DFT results

- Fm-3m PbSe(111) on P-3m1 La2O3(0001): r²SCAN+rVV10 with HSE06 band edges (remark: this method missed its lab check) ΔE_c (PbSe relative to La2O3) -2.54 eV
- CaAg2Au (Cmcm): r2SCAN EFG V_zz (Au) 16.4 ×10²¹ V/m², gold electric field gradient (EFG) asymmetry parameter 0.16, absolute value of the nuclear quadrupole coupling constant of gold 218 MHz, highest NQR transition frequency for Au 109 MHz
- MgMnIr2 (P4/mmm): r²SCAN with spin–orbit coupling MCA constant 2.40 MJ/m³, magnetic anisotropy energy (MAE) 0.84 meV per magnetic atom
- V2MnFe (P4/mmm): r²SCAN with spin–orbit coupling m_orb(Mn) for M ∥ c 0.010 μB, m_orb(Fe) for M ∥ c 0.042 μB, μ_orb of Mn (spins ∥ a) 0.011 μB, μ_orb of Fe (spins ∥ a) 0.042 μB